| Formula | Space group | System | Method | Remark | Result |
|---|---|---|---|---|---|
| Ge(001)-(2×1) with all other surface sites capped by Cl | - | reaction NH3(g) → NH2* + H* (dissociative adsorption) at the two atoms of one dimer (bare Ge and bare Ge), lateral cell area of 2.56 nm² | transition-state theory on rev-vdW-DF2//r²SCAN+rVV10 | r2SCAN+rVV10 missed its lab check on barriers | log10 of the rate of crossing the barrier in s⁻¹ (from the gas at 1 Torr, per free site, 500 °C) 1.6; log10 of the rate constant of crossing the barrier in s⁻¹ (from the adsorbed state, 300 °C) -1.7; log10 of the rate constant of crossing the barrier in s⁻¹ (from the adsorbed state, 400 °C) 0.4; log10 of the rate constant of crossing the barrier in s⁻¹ (from the adsorbed state, 500 °C) 2.0 |
| GaInZnO4 | R3m | substitutional arsenic on the oxygen site, ordered cell, site: O (nearest neighbors 1 Ga, 3 Zn), charge state: -1, carrier scattering excluded, directional avg. | PBEsol (partly with r²SCAN force constants) + T-matrix and Boltzmann transport | the same calculation in r2SCAN missed its lab check on dopants that give free carriers; the defect's scattering is probably a little low; the change in the bonds probably reaches beyond the atoms calculated; the real, disordered material conducts heat much less well | lattice thermal conductivity at 300 K (1e17 defects/cm³) 22.7 W/(m K); lattice thermal conductivity at 300 K (1e18 defects/cm³) 22.5 W/(m K); lattice thermal conductivity at 300 K (1e19 defects/cm³) 21.1 W/(m K); lattice thermal conductivity at 300 K (1e20 defects/cm³) 16.1 W/(m K); lattice thermal conductivity at 300 K (1e21 defects/cm³) 8.82 W/(m K) |
| beta-Ga2O3 | C2/m | substitutional zirconium on the gallium site neighboring a gallium-site vacancy, Ga sites with 4 O ligands, mean bond length 1.84 Å, and 4 O ligands, mean bond length 1.84 Å, net spin moment 1 μB when the charge is -1 and 0 μB when it is -2, metastable geometry at charge -1 | r2SCAN | it has rearranged away from the named sites; one charge is never the lowest (negative U); from an extrapolated curve; such values missed their lab check | relaxation energy (charge -1, from the geometry of charge -2) 0.59 eV; Huang Rhys factor (charge -1, from the geometry of charge -2) 14 |
| a-InGaZnO (In:Ga:Zn = 2:3:1) | - | O atom (bonded to 1 In and 2 Ga at 1.84 to 2.15 Å) (the lower in coupling of 2 such), sample 7, generated by quenching, no defect introduced | r2SCAN | such values missed their lab check; a learned potential made the glass | quadrupole coupling C_Q of ¹⁷O 4.35 MHz; field-gradient asymmetry η 0.83 |